First-principles data

crystal; space group; method; remark; energy of mixing from Rb2ScAgF6 and Cs2ScAgF6 in the R-3 structure [meV/atom]
CsRbScAgF6; R3; BEEF-vdW; doubtful: the cell and its end members may not have kept one structure; 2.729